First-principles data

## Rh2CuGa (space group Fm-3m), same cell size and shape as Rh2CuSn
DFT (PBEsol) results
resistivity ρ at 300 K: 11.8 μΩ·cm

## Nb2Ta2CN2 (space group Imm2)
r2SCAN meta-GGA results
resistivity ρ at 300 K: 46.4 μΩ·cm

## Sc2SeS (space group R-3m)
r2SCAN meta-GGA results
resistivity ρ at 300 K: 48.0 μΩ·cm

## Sc2HfIn3 (space group P4/mmm)
DFT (PBEsol) results
resistivity ρ at 300 K: 23.6 μΩ·cm

## TaCu3 (space group P-6m2)
r2SCAN meta-GGA results
resistivity ρ at 300 K: 25.2 μΩ·cm

## ZrPd3 (space group I4/mmm)
DFT (PBEsol) results
resistivity ρ at 300 K: 9.9 μΩ·cm

## Ti2ZnGa3 (space group R-3m)
DFT (PBEsol) results
resistivity ρ at 300 K: 33.1 μΩ·cm

## TaMoC2 (space group P-6), same cell size and shape as TaNbC2
DFT (PBEsol) results
resistivity ρ at 300 K: 87.6 μΩ·cm

## Pd2Te2SeS (space group Pm)
DFT (PBEsol) results
resistivity ρ at 300 K: 25.6 μΩ·cm

## TiTaCN (space group R-3m)
DFT (PBEsol) results
resistivity ρ at 300 K: 19.9 μΩ·cm

## Sc2WC2 (space group C2/c)
r2SCAN meta-GGA results
resistivity ρ at 300 K: 33.8 μΩ·cm

## BaZn2Ge2 (space group Fmmm)
r2SCAN meta-GGA results
resistivity ρ at 300 K: 40.2 μΩ·cm

## ZrCu2Ga (space group P63/mmc), same cell size and shape as ZrCu2Sn
r2SCAN meta-GGA results
resistivity ρ at 300 K: 59.0 μΩ·cm

## TiAuZn2 (space group F-43m), same cell size and shape as TiPdZn2
DFT (PBEsol) results
resistivity ρ at 300 K: 32.1 μΩ·cm

## Ta3Ru2In3 (space group P-62m)
r2SCAN meta-GGA results
remark: doubtful
resistivity ρ at 300 K: 280.2 μΩ·cm

## LaAuSi (space group P63mc)
DFT (PBEsol) results
resistivity ρ at 300 K: 68.8 μΩ·cm